First-principles data

Compound	Space group	System	Method	Result
Au3F8	P21/c	O substituting for F (site 1 of 4), 6.25% O	r²SCAN+D3(BJ)	unit cell dimension b 10.50 Å; average bond length at the dopant site (2 nearest neighbors) 1.923 Å; ΔV/V (per-atom volumes) -1.751 %
CoCrRh$_2$	I4/mmm, No. 139	-	hybrid DFT (HSE06)	calculated electronic band gap 0.0 eV